Simulation summary

We ran RPBE ΔSCF on r2SCAN+rVV10 geometries on a C atom (bonded to 3 H and Si; one of 3 alike) of intact adsorbed SiMe3(OEt) on Ru(0001) (clean surface) (surface coverage 0.99 nm⁻²) (remark: its lab check passed, but had no case like this; at best metastable, as a reacted form is lower; the hole is probably overscreened in this small cell; a charge-transfer final state, so the main line may lie higher) and found that its carbon 1s electron binding energy below the Fermi level after calibration against a single experimental peak is 285.10 eV.
We ran PBEsol ΔSCF on r2SCAN+rVV10 geometries on a C atom (in C8H18MoN2; bonded to N and 3 C; C-N 1.44 Å, C-C 1.53 Å) of the adsorbed product of the step O-H* + O-Mo(NtBu)2(NMe2)* → (O)2Mo(NtBu)2* + HNMe2 (earlier: Mo(NtBu)2(NMe2)2 binds at O-H and loses NMe2 as HNMe2) on amorphous SiO2 with a surface OH density of 4.1 nm⁻² (surface coverage 0.69 nm⁻²) (remark: its lab check passed, but had no case like this; one small patch, and a learned potential made the glass; the surface is metastable, as it has a lower form; the product may have lower forms) and found that its C 1s binding energy (referenced to the vacuum level of the adsorbate-free surface, calibrated to one measured line) is 291.79 eV.
We ran r2SCAN ΔSCF on r2SCAN+rVV10 geometries on a C atom (bonded to 3 C) of intact adsorbed Pt(MeCp)Me3 on bare, unpassivated (100) TiN (surface coverage 0.86 nm⁻²) (remark: its lab check passed, but had no case like this; partly dissociated, with a bond stretched by over 18%) and found that its carbon 1s electron binding energy below the Fermi level after calibration against a single experimental peak is 284.82 eV.
We ran r2SCAN ΔSCF on r2SCAN+rVV10 geometries on a C atom (bonded to 3 F and C; one of 2 alike) of intact adsorbed hexafluoroacetylacetone (enol) on bare Si0.5Ge0.5(100) in the p(2×2) buckled-dimer reconstruction (surface coverage 0.82 nm⁻²) (remark: its lab check passed, but had no case like this; one random arrangement of the alloy; less sure, as electrons probably drifted into a level that the hole pulls down) and found that its C 1s binding energy (referenced to the vacuum level of the adsorbate-free surface, calibrated to one measured line) is 296.82 eV.
When a C atom (bonded to 2 H, C and Si) of intact adsorbed Si(nPr)(OMe)3 on surface-hydroxylated m-HfO2(-111) (2.3 OH_t and 2.3 OH_br per nm²) (surface coverage 0.76 nm⁻²) is calculated with PBEsol ΔSCF on r2SCAN+rVV10 geometries (remark: its lab check passed, but had no case like this), the C 1s binding energy (referenced to the vacuum level of the adsorbate-free surface, calibrated to one measured line) is 288.97 eV.
We ran PBEsol ΔSCF on r2SCAN+rVV10 geometries on a C atom (bonded to H and 2 C, and to Si of the surface; one of 2 alike) of intact adsorbed pyridine on clean (0001) surface of β-Si3N4 (surface coverage 0.67 nm⁻²) (remark: its lab check passed, but had no case like this; the surface is metastable, as it has a lower form) and found that its C 1s binding energy (referenced to the vacuum level of the adsorbate-free surface, calibrated to one measured line) is 289.74 eV.
We ran r2SCAN ΔSCF on r2SCAN+rVV10 geometries on a C atom (bonded to 3 H and C; one of 6 alike) of gaseous triisobutylaluminium (Al(iBu)3) (isolated gas-phase molecule) (remark: its lab check passed, but lacked some of these elements) and found that its C 1s photoelectron peak position on a vacuum-referenced binding-energy scale calibrated with one experimental line is 290.12 eV, its C 1s XPS peak shift in binding energy, referenced to C with 4 bonded H neighbours in CH4 vapour is -0.73 eV, its C 1s CLS in the initial-state approximation, relative to C bonded to 4 H in an isolated CH4 molecule is 0.08 eV and its final-state relaxation contribution to the C 1s chemical shift from carbon bonded to 4 hydrogen atoms in the free CH4 molecule is -0.81 eV.
When a C atom (bonded to 4 C) of intact adsorbed tBuCOOH on bare Mo(110) (coverage 0.89 per nm²) is calculated with PBEsol ΔSCF on r2SCAN+rVV10 geometries (remark: its lab check passed, but had no case like this), the carbon 1s electron binding energy below the Fermi level after calibration against a single experimental peak is 285.50 eV.
We ran r2SCAN ΔSCF on r2SCAN+rVV10 geometries on a C atom (bonded to H and 2 C, and to Cu of the surface; one of 2 alike) of intact adsorbed MgCp2 on Cu(111) (clean surface) (surface coverage 1.14 nm⁻²) (remark: its lab check passed, but had no case like this; partly dissociated, with a bond stretched by over 18%; at best metastable, as a reacted form is lower) and found that its carbon 1s electron binding energy below the Fermi level after calibration against a single experimental peak is 283.77 eV.
When a C atom (in CH3; bonded to 3 H, and to Si of the surface) of reacted InMe3 (split into C2H6ClIn (with Cl from the slab, with no bond to the surface) and CH3 (on Si)) on Si(100)-(2×1), with one Cl on each dimer atom (coverage 0.85 per nm²) is calculated with r2SCAN ΔSCF on r2SCAN+rVV10 geometries (remark: its lab check passed, but had no case like this; other products may be lower), the C 1s binding energy (referenced to the vacuum level of the adsorbate-free surface, calibrated to one measured line) is 289.41 eV.
When a C atom (bonded to O and Co, and to Rh of the surface; one of 2 alike) of intact adsorbed dicobalt hexacarbonyl tert-butylacetylene on Rh(111) (clean surface) (surface coverage 1.01 nm⁻²) is calculated with RPBE ΔSCF on r2SCAN+rVV10 geometries (remark: its lab check passed, but had no case like this; at best metastable, as a reacted form is lower), the carbon 1s electron binding energy below the Fermi level after calibration against a single experimental peak is 285.45 eV.
When a C atom (bonded to 3 H and C; one of 3 alike) of gaseous tris(methylcyclopentadienyl)scandium (Sc(MeCp)3) (isolated gas-phase molecule) is calculated with r2SCAN ΔSCF on r2SCAN+rVV10 geometries (remark: its lab check passed, but lacked some of these elements), the C 1s photoelectron peak position on a vacuum-referenced binding-energy scale calibrated with one experimental line is 290.51 eV, the C 1s XPS peak shift in binding energy, referenced to C with 4 bonded H neighbours in CH4 vapour is -0.33 eV, the C 1s CLS in the initial-state approximation, relative to C bonded to 4 H in an isolated CH4 molecule is 0.58 eV and the final-state relaxation contribution to the C 1s chemical shift from carbon bonded to 4 hydrogen atoms in the free CH4 molecule is -0.91 eV.
When a C atom (bonded to 3 H and N; one of 6 alike) of intact adsorbed SiH(NMe2)3 on amorphous InGaZnO4 with a surface OH density of 6.9 nm⁻² (surface coverage 0.86 nm⁻²) is calculated with HSE06 ΔSCF on r2SCAN+rVV10 geometries (remark: its lab check passed, but had no case like this; one small patch, and a learned potential made the glass; the surface is metastable, as it has a lower form; at best metastable, as a reacted form is lower), the C 1s binding energy (referenced to the vacuum level of the adsorbate-free surface, calibrated to one measured line) is 290.38 eV.
We ran r2SCAN ΔSCF on r2SCAN+rVV10 geometries on a C atom (in C3H9Si; bonded to 3 H and Si; one of 3 alike) of the adsorbed product of the step O-H* + SiMe3(NMe2) → O-SiMe3* + HNMe2 on (110)-oriented GaAs whose outermost Ga atoms each carry one OH and whose outermost As atoms each carry one H (surface coverage 0.74 nm⁻²) (remark: its lab check passed, but had no case like this; the surface is metastable, as it has a lower form; the product may have lower forms) and found that its C 1s binding energy (referenced to the vacuum level of the adsorbate-free surface, calibrated to one measured line) is 288.60 eV.
We ran r2SCAN ΔSCF on r2SCAN+rVV10 geometries on a C atom (bonded to 2 H, N and C) of gaseous 1-dimethylamino-2-methyl-2-propanol (Hdmamp) (isolated gas-phase molecule) and found that its C 1s photoelectron peak position on a vacuum-referenced binding-energy scale calibrated with one experimental line is 291.03 eV, its C 1s XPS peak shift in binding energy, referenced to C with 4 bonded H neighbours in CH4 vapour is 0.19 eV, its C 1s CLS in the initial-state approximation, relative to C bonded to 4 H in an isolated CH4 molecule is 1.19 eV and its final-state relaxation contribution to the C 1s chemical shift from carbon bonded to 4 hydrogen atoms in the free CH4 molecule is -1.00 eV.
We ran r2SCAN ΔSCF on r2SCAN+rVV10 geometries on a C atom (bonded to 3 H and Al; one of 2 alike) of intact adsorbed AlMe2(OiPr) on (111)-oriented CoSi2 with a bare surface ending in the atomic planes Si, Co, Si (surface coverage 0.91 nm⁻²) (remark: its lab check passed, but had no case like this; at best metastable, as a reacted form is lower) and found that its carbon 1s electron binding energy below the Fermi level after calibration against a single experimental peak is 282.63 eV.
When a C atom (in C2H3O; bonded to O and C, and to Si and Ni of the surface) of reacted acetic acid (split into C2H3O (on Ni and Si) and OH (on Si)) on pristine (010) facet of Pnma NiSi (smallest lattice constant b) (surface coverage 0.89 nm⁻²) is calculated with PBEsol ΔSCF on r2SCAN+rVV10 geometries (remark: its lab check passed, but had no case like this; the thin slab distorts; the surface is metastable, as it has a lower form; other products may be lower), the carbon 1s electron binding energy below the Fermi level after calibration against a single experimental peak is 284.58 eV.
When a C atom (bonded to 3 H and In; one of 2 alike) of intact adsorbed InMe3 on amorphous Al2O3 with 7.2 F atoms/nm² (surface coverage 0.90 nm⁻²) is calculated with HSE06 ΔSCF on r2SCAN+rVV10 geometries (remark: its lab check passed, but had no case like this; one small patch, and a learned potential made the glass; the surface is metastable, as it has a lower form; at best metastable, as a reacted form is lower; a bond of the surface opens), the C 1s binding energy (referenced to the vacuum level of the adsorbate-free surface, calibrated to one measured line) is 290.73 eV.
When diamond(100)-(2×1), with one H on each dimer atom is calculated with r2SCAN ΔSCF on r2SCAN+rVV10 geometries, the C 1s binding energy (interior line, about 3 Å deep, referenced to the vacuum level, calibrated to one measured line) is 288.30 eV.
When a C atom (bonded to 3 H and C) of gaseous trifluoroacetylacetone (enol) (Htfac) (isolated molecule) is calculated with PBEsol ΔSCF on r2SCAN+rVV10 geometries, the C 1s photoelectron peak position on a vacuum-referenced binding-energy scale calibrated with one experimental line is 291.69 eV and the C 1s XPS peak shift in binding energy, referenced to C with 4 bonded H neighbours in CH4 vapour is 0.85 eV.
When a C atom (in C14H17Ru; bonded to H and C, and to 2 Ir of the surface) of reacted Ru(EtCp)2 (split into C14H17Ru (on Ir) and H (on Ir)) on bare Ir(111) (coverage 0.98 per nm²) is calculated with r2SCAN ΔSCF on r2SCAN+rVV10 geometries (remark: its lab check passed, but had no case like this; other products may be lower), the carbon 1s electron binding energy below the Fermi level after calibration against a single experimental peak is 283.64 eV.
We ran r2SCAN ΔSCF on r2SCAN+rVV10 geometries on a C atom (in C2H6Ga; bonded to 3 H and Ga, and to Ti of the surface; one of 2 alike) of reacted GaMe3 (split into C2H6Ga (on Si and Ti) and CH3 (on Si and Ti)) on bare (001) surface of C54-TiSi2 (surface coverage 0.64 nm⁻²) (remark: its lab check passed, but had no case like this; the thin slab distorts; the surface is metastable, as it has a lower form; other products may be lower) and found that its carbon 1s electron binding energy below the Fermi level after calibration against a single experimental peak is 284.46 eV.
We ran HSE06 ΔSCF on r2SCAN+rVV10 geometries on a C atom (bonded to 2 H, O and C; one of 5 alike) of gaseous pentaethoxoniobium (Nb(OEt)5) (isolated gas-phase molecule) (remark: its lab check passed, but lacked some of these elements) and found that its C 1s photoelectron peak position on a vacuum-referenced binding-energy scale calibrated with one experimental line is 291.69 eV and its C 1s XPS peak shift in binding energy, referenced to C with 4 bonded H neighbours in CH4 vapour is 0.85 eV.
We ran PBEsol ΔSCF on r2SCAN+rVV10 geometries on a C atom (in C4H9S; bonded to 2 H and 2 C; one of 2 alike) of reacted BuSH (split into C4H9S (on Zr) and H (on O)) on hydroxylated (-111) face of monoclinic-phase ZrO2 bearing 4.5 bridging OH groups per square nanometer (surface coverage 0.75 nm⁻²) (remark: its lab check passed, but had no case like this; other products may be lower) and found that its C 1s binding energy (referenced to the vacuum level of the adsorbate-free surface, calibrated to one measured line) is 289.18 eV.